binary-encounter-Bethe (BEB) theory on Hartree-Fock orbitals with an ωB97M-V threshold gives gaseous HfF (name: hafnium monofluoride) (remark: not checked against measurements; its ionization threshold is unsure) a total electron-impact ionization cross section at 8 eV of 0.377 Å², a total electron-impact ionization cross section at 10 eV of 1.57 Å² and a total electron-impact ionization cross section at 12 eV of 2.57 Å².

DFT (r2SCAN) predicts that a Ga atom (with a share of the trapped electrons; neighbours O at 1.94, 2.01 and 2.07 Å; nearest metal Zn at 2.46 Å; 1.85 Å from the defect) at an O vacancy holding one H (charge -1; as H on metal; the missing O was bonded to 1 In, 1 Ga and 1 Zn; nearest metals Zn at 1.7 Å, Ga at 1.9 Å, In at 2.6 Å, Ga at 3.0 Å and Ga at 3.4 Å) in amorphous phase of In-Ga-Zn-O with 1:2:1 cation stoichiometry (remark: such values missed their lab check; a learned potential made the glass; it may ionize in a larger cell; metals trap two of the electrons, and in HSE06 such forms are almost never as stable as charge +1) has a quadrupole coupling C_Q of ⁷¹Ga of -29.4 MHz and a field-gradient asymmetry η of 0.40.

DFT (r2SCAN) gives an O atom (bonded to 1 In, 2 Ga and 1 Zn; 2.57 Å from the defect) at an O vacancy (charge +2; the missing O was bonded to 1 In, 2 Ga and 1 Zn; nearest metals Ga at 1.9 Å, Zn at 2.2 Å, In at 2.3 Å, Ga at 2.4 Å and Ga at 3.5 Å) in amorphous In-Ga-Zn oxide (In:Ga:Zn = 1:4:1) (remark: not checked against measurements; a learned potential made the glass; includes a lasting rearrangement of the glass; without the cell's charged background, about 0.2 eV higher per unit of positive charge; with the core hole its sign may differ) an initial-state O 1s binding-energy shift (relative to its element's mean in the defect-free film) of 0.24 eV and an initial-state O 1s binding-energy shift (relative to the same atom without the defect) of 0.18 eV.

hybrid DFT (HSE06) predicts that an N atom (bonded to 4 Ga at 1.93 to 1.97 Å; 3.2 Å from the defect's centre; 3.6 Å into the GaN from the interface at the N face (000-1) of GaN) at an N vacancy (charge +1; 3.6 Å into the GaN from the interface at the N face (000-1) of GaN) in a stack of Al$_{0.25}$Ga$_{0.75}$N coherently grown on (0001)-oriented GaN (remark: one small model of the interface; the alloy is an ordered stand-in) has an intrinsic-atomic-orbital (IAO) charge of N (ground state) of -0.84 e.

RPBE//r2SCAN+rVV10 predicts that the etch step *Ti + *OH + HI(g) → *Ti-I + H2O(g) (HI turning OH into H2O) on hydroxylated anatase TiO$_2$(001), with 4.7 terminal OH per nm² (in-plane supercell area: 1.28 nm2) (remark: not checked against measurements; a barrierless path may exist; a better way to the gas may need less; a higher saddle may lie on the way; the saddle covers only a later part of the step; the saddle may be that of another motion) has an overall barrier (largest rise from any state to a later one, desorption included) of 1.53 eV.

DFT (r2SCAN) predicts that a freestanding 0.47-nm-diameter nanowire oriented along the [100] direction of HfSi$_2$ (space group No. 63) (longitudinal transport at 300 K, one 4-atom HfSi$_3$ unit per period) (remark: not checked against measurements; magnetic here, unlike the bulk, perhaps spuriously) has a ballistic conductance of 2.00 G₀, a ballistic conductance per cross-sectional area of 0.876 ×10¹⁵ S/m², a ratio to the bulk's ballistic conductance per area of 2.40, a ratio to the bulk's conductivity (at the same constant relaxation time) of 3.01 and a share of the ballistic conductance in the majority spin channel of 50 %.

rev-vdW-DF2 gives a bilayer of GaSe-type In2SeTe (Te-In-In-Se from the bottom) on GaSe-type In2SeTe (Se-In-In-Te from the bottom) sliding from AbbA BccB to AbbA CaaC stacking (sites lettered from the bottom, anions in capitals) (remark: not checked against measurements; sensitive to the choice of valence shells) an interlayer binding energy of 16.24 meV/Å², a sliding barrier of 22.07 meV per unit cell, a sliding barrier per area of 1.456 meV/Å² and a peak interlayer shear stress of 304 MPa.

r2SCAN ΔSCF on r2SCAN+rVV10 geometries gives a C atom (in C2H3O2; bonded to 2 O and C) of reacted acetic acid (split into C2H3O2 (on Y) and H (on O)) on hydroxylated bixbyite Y$_2$O$_3$(111) surface with 3.1 bridging OH groups per nm² (surface coverage 0.52 nm⁻²) (remark: not checked against measurements; other products may be lower) an initial-state part of the C 1s shift (relative to C bonded to 2 O and C in gaseous AcOH) of -0.61 eV.

ωB97M-V/SMD//B3LYP-D4 gives breaking of the Si–N bond in the SiCN model compound Si(CH$_3$)$_3$-NHSiH$_3$ by HF combined with HCl under aqueous conditions (with 3 extra waters treated explicitly, 1 mol L⁻¹ preassembled etchant, direct pathway involving no adduct) (remark: this method missed its lab check; ωB97M-V's Si-N barriers are far below those from measured etch rates) a Gibbs energy barrier at 25 °C (largest rise from the reactants or any minimum reached first) of 34.3 kJ/mol and a log10 of the Eyring rate per bond in s⁻¹ (25 °C, 1 mol/L of preassociated etchant) of 6.8.

a mean-field microkinetic model on RPBE//rev-vdW-DF2 (worse than guessing on published processes) predicts that thermal ALD of Co on Co(0001) from CoH(PF3)4, then H2O2 (doses: 10 Pa for 2 s then 100 Pa for 10 s, with 5 s purges) (remark: this model missed its lab check; no growth of Co, with solid Co3O4 favoured; that may be false, as this functional puts deposition too far uphill) has a net Co growth per cycle (300 °C) of 0.00 atoms/nm² and a net Co growth per cycle (400 °C) of 0.00 atoms/nm².

LDA on r2SCAN+rVV10 geometries predicts that the Ru/o-ZrO$_2$/Ru stack in short circuit ((111)-oriented Pca2_1 film, (0001)-oriented metal) (6 cation planes thick, hcp Ru strained to fit the film, abrupt single-domain model, polarization counted from cubic fluorite, with 1/2 O removed and 1/2 N added for each outermost cation at its top interface, polarized toward the top interface) (remark: not checked against measurements; includes any change in the interface's reconstruction) has an energy change from the stoichiometric interface (relative to O2 and N2 at 0 K, uncorrected) of 1.77 eV per O replaced.

DD-RSH-CAM gives a boron-on-selenium substitution in orthorhombic Sb$_2$Se$_3$ (space group No. 62) (substitutional on Wyckoff letter c (multiplicity 4), antimony coordination number 5, mean neighbour distance 3.00 Å) a lowest stable charge of -3 e.

hybrid DFT (HSE06) predicts that Mg on In's site next to S on P's site in zinc-blende InP (space group F-43m) (in its lowest form at each charge) has a relaxation volume (charge 0) of -2.6 Å³, a slope of the formation energy with tensile biaxial strain in the (001) plane (charge 0) of 10 meV/%, a slope of the formation energy with tensile strain under uniaxial stress along [110] (charge 0, minimum over orientations) of 4 meV/% and a slope of the formation energy with tensile strain under uniaxial stress along [110] (charge 0, maximum over orientations) of 6 meV/%.

hybrid DFT (HSE06) predicts that a fluorine-on-carbon substitution in zinc blende SiC (total magnetic moment 1 μB for q = +2 and 0 μB for q = +1) (remark: such energies were too low in their lab check) has a vertical emission energy if radiative (electron capture at charge +2) of 0.56 eV, a vertical photoionization energy (electron release from charge +1) of 2.06 eV, a vertical emission energy if radiative (hole capture at charge +1) of 0.17 eV and a vertical photoionization energy (hole release from charge +2) of 1.66 eV.

r2SCAN+rVV10 predicts that a Cl atom (in CH3AlCl; bonded to Al, and to La of the surface; accepting 2 H bonds from O) of the adsorbed product of the step O-H* + AlMe2Cl → O-AlMeCl* + CH4 on hydroxylated hexagonal La$_2$O$_3$(0001) (10.0 OH/nm²) (surface coverage 0.83 nm⁻²) (remark: one of several forms of this termination; the surface is metastable, as it has a lower form; the product may have lower forms) has a bond length Cl-Al of 2.21 Å, a bond length Cl-La (to the surface) of 3.47 Å, a shortest hydrogen-bond length from H to its acceptor (accepted from O) of 2.32 Å and a height above the adsorbate-free surface's top heavy atom of 1.7 Å.

LAK on r2SCAN geometries predicts that an O atom (bonded to 1 Ga and 2 Zn; 3.33 Å from the defect) at an O vacancy (charge 0; the missing O was bonded to 1 Ga and 3 Zn; nearest metals Ga at 1.6 Å, Zn at 1.7 Å, Zn at 1.8 Å, Zn at 2.7 Å and Zn at 3.0 Å) in amorphous phase of In-Ga-Zn-O with 1:3:6 cation stoichiometry (remark: such values missed their lab check; a learned potential made the glass) has a quadrupole coupling C_Q of ¹⁷O of 4.93 MHz.

LAK on r2SCAN geometries gives an In atom (bonded to 5 O; 3.85 Å from the defect) at an O vacancy holding one H (charge -1; as H on metal; the missing O was bonded to 2 In and 1 Ga; nearest metals Ga at 1.9 Å, In at 2.1 Å, In at 2.3 Å, In at 3.2 Å and Ga at 3.3 Å) in amorphous In-Ga oxide (In:Ga = 2:1) (remark: such values missed their lab check, which had only other elements; a learned potential made the glass; metals trap two of the electrons, and in HSE06 such forms are almost never as stable as charge +1) a quadrupole coupling C_Q of ¹¹⁵In of -340 MHz.

DFT-PBEsol gives Ruddlesden-Popper Sr4Ti3O10 with 2 K for Sr and 2 Ta for Ti in 2 formula units (lowest arrangement found, stress-free, space group C2, the ideal Ruddlesden-Popper cell's axes a ≤ b, single domain at 0 K and fixed strain) (remark: the same calculation in r2SCAN+rVV10 missed its lab check; the Ruddlesden-Popper cell can't hold tilts that may lower it; the cell is polar, so this may be a frozen ferroelectric's response) a permittivity between fields of ±1 MV/cm (along a) of 118, a polarization induced by 1 MV/cm (along a) of 10.38 μC/cm² and an energy density stored at 1 MV/cm (along a) of 4.23 J/cm³.

HSE06 on r2SCAN geometries predicts that Zn$_2$SnO$_4$ (P$_{4122}$) doped to 3.1×10²¹ cm⁻³ with Sb on the Zn sublattice (12.5% of sites) (ordered neutral dopants, site CN = 4 (O neighbors), undoped-host lattice (r2SCAN), site sym. 2, w/o SOC) (remark: not checked against measurements; its carriers are neither clearly free nor bound) has a computed mean energy of the impurity band in the gap (above the valence band edge) of 1.50 eV, a computed bottom of the impurity band in the gap (above the valence band edge) of 0.56 eV, a computed top of the impurity band in the gap (above the valence band edge) of 1.80 eV, a filling of the impurity band in the gap of 100 %, a share on Sb of the impurity band in the gap of 32 % and a share on Sb's neighbors of the impurity band in the gap of 49 %.

LC-ωPBE-D3(BJ)/SMD//B3LYP-D4 gives the aqueous cleavage of the Sn-O bond of SnF3-OSi(OH)3 (a cluster model of a silicate of Sn) by water (3 further explicit waters, in pure water, hydrolysis) (remark: this method missed its lab check; includes the metal's uptake of water; the metal may hold too few waters; forms with a further bridge, which can be much lower, were left out) a Gibbs energy of the reactant complex relative to the separated reactants (25 °C) of -127.6 kJ/mol, a Gibbs energy of the transition state relative to the separated reactants (Sn-O breaks, 25 °C) of -56.1 kJ/mol and a Gibbs energy of the product complex relative to the separated reactants (25 °C) of -106.0 kJ/mol.

HSE06 on r2SCAN geometries gives an O atom (bonded to 3 Ga; 3.06 Å from the defect) at an O vacancy (charge 0; the missing O was bonded to 3 Ga; nearest metals Ga at 1.4 Å, Ga at 1.7 Å, Ga at 2.3 Å, Ga at 3.3 Å and Ga at 3.4 Å) in amorphous Ga2O3 (remark: such values missed their lab check; a learned potential made the glass; includes a lasting rearrangement of the glass) a quadrupole coupling C_Q of ¹⁷O of 5.16 MHz.

r2SCAN molecular dynamics gives the recoil ejection of Ge from the surface of initially clean asymmetric-dimer Ge(100)-p(2×2) with O added to a coverage of 3.1 × 10¹⁴ atoms/cm² (kick along the outward normal to the Ge atom, which has 1 Ge-Ge and 3 Ge-O bonds to the surface and is outermost, 1.28 nm² cell at 0 K, one trajectory after a recoil of 4.322 eV, the departing fragment being the kicked atoms with any ligands that hung on them, less any that have broken away) (remark: may be off, as the trajectory didn't conserve energy well) a kinetic energy of the departing fragment along the normal (at 16.39 fs) of 3.30 eV, a kinetic energy of the departing fragment along the normal (at 34.39 fs) of 2.08 eV, a kinetic energy of the departing fragment along the normal (at 58.39 fs) of 1.40 eV, a kinetic energy of the departing fragment along the normal (at 88.39 fs) of 0.97 eV, a kinetic energy of the departing fragment along the normal (at 124.39 fs) of 0.64 eV and a kinetic energy of the departing fragment along the normal (at 169.39 fs) of 0.36 eV.

r2SCAN+rVV10 predicts that a shorted capacitor of wurtzite Ga0.67Sc0.33N (0001) between Al-ended NiAl(001) electrodes (8 cation planes thick, ordered alloy with zigzag chains of the rarer cation, CsCl-type NiAl strained to fit the film, abrupt single-domain model) (remark: not checked against measurements) has an out-of-plane zero-field polarization of the structure in the film's middle (counted from the layered hexagonal structure) of 119.2 μC/cm², an electric displacement field in the film's middle of 122.5 μC/cm², an out-of-plane strain in the film's middle (relative to the bulk at the same in-plane lattice) of 0.4 % and a mean out-of-plane polar cation-anion offset in the bulk of 0.58 Å.

ωB97M-V/C-PCM//B3LYP-D4 predicts that the B-O bond-breaking reaction in wet etching of borosilicate glass (modeled as a BF$_2$-OSi(OH)$_3$ cluster) by aqueous H$_2$F$_3$⁻ (associative attack at 1 molar etchant, with 3 more water molecules included explicitly) (remark: this method missed its lab check; in ωB97M-V/SMD it lies below a neighboring minimum, so is no barrier from that side) has a Gibbs energy of the second transition state relative to the separated reactants (H transfer, 25 °C) of -18.4 kJ/mol.

DFT (r2SCAN) gives a zirconium-on-indium substitution in AlInP$_2$ (space group No. 115) a Bader charge of the Zr atom (defect charge +1) of 1.90 e.

DFT (r2SCAN) gives an extra Ti atom in fluorosilicate glass (SiOF) with 7% F (charge 0, mean over cells' lowest sites) (remark: not checked against measurements; the glass is a bond-switching model) a solution energy (against bulk Ti) of 2.09 eV and a solution energy (against a free Ti atom) of -2.55 eV.

DFT (r2SCAN) predicts that an In atom (bonded to 6 O; 3.95 Å from the defect) at an O vacancy holding one H (charge -1; as H on metal; the missing O was bonded to 4 In; nearest metals In at 1.5 Å, In at 2.1 Å, In at 2.2 Å, In at 2.5 Å and Zn at 3.7 Å) in amorphous phase of In-Ga-Zn-O with 5:1:6 cation stoichiometry (remark: such values missed their lab check, which had only other elements; a learned potential made the glass; it may ionize in a larger cell; metals trap two of the electrons, and in HSE06 such forms are almost never as stable as charge +1) has a quadrupole coupling C_Q of ¹¹⁵In of 168 MHz and a field-gradient asymmetry η of 0.55.

HISS predicts that a V_O filled by one H in amorphous In-La-O, In:La = 5:1 (remark: a learned potential made the glass; not checked against measurements; in r2SCAN it would probably ionise first at some sites) has a standard deviation over sites of the lowest single-hop barrier (charge +1, from H on metal to a hydroxyl) of 0.37 eV and a standard deviation over sites of the lowest single-hop barrier (charge +1, H moves among the metals) of 0.51 eV.

DD-PBE0 on HSE06 geometries predicts that a pair made of nitrogen at an interstitial site and a niobium-on-hafnium substitution in monoclinic HfO$_2$ (space group No. 14) (charge +1, spin 1/2, about C1 symmetry, nucleus: N with 1 O at 1.33 Å, 1 Nb at 2.09 Å and 2 Hf at 2.21 to 2.46 Å, part of the defect and with the most spin) (remark: this charge is never the stable one; the sign means little, as η is near 1) has a quadrupole coupling eQVzz/h of ¹⁴N of -4.32 MHz.

HISS gives a ruthenium-on-zinc substitution in wurtzite ZnO (space group No. 186) (total magnetic moment 5 μB for q = +1 and 4 μB for q = 0) (remark: such values missed their lab check) a relaxation energy (charge +1, from the geometry of charge 0) of 0.90 eV, a Huang Rhys factor (charge +1, from the geometry of charge 0) of 15, an effective phonon energy (charge +1, along the +1/0 configuration coordinate) of 55 meV, a relaxation energy (charge 0, from the geometry of charge +1) of 0.90 eV, a Huang Rhys factor (charge 0, from the geometry of charge +1) of 16 and an effective phonon energy (charge 0, along the +1/0 configuration coordinate) of 51 meV.

RPBE predicts that FeAl (space group Pm-3m) (in tension along [110], other stresses relaxed) (remark: past the first instability in r2SCAN) has a true tensile stress (at 22.5% tensile strain) of 32.6 GPa, a true tensile stress (at 25% tensile strain) of 33.1 GPa, a true tensile stress (at 27.5% tensile strain) of 33.2 GPa, a true tensile stress (at 30% tensile strain) of 32.9 GPa and a true tensile stress (at 32.5% tensile strain) of 32.3 GPa.

DD-RSH-CAM predicts that a barium-on-silicon substitution in beta-Si$_3$N$_4$ (space group No. 176) (remark: a further charge may be stable) has a highest stable charge of 1 e and a lowest stable charge of -2 e.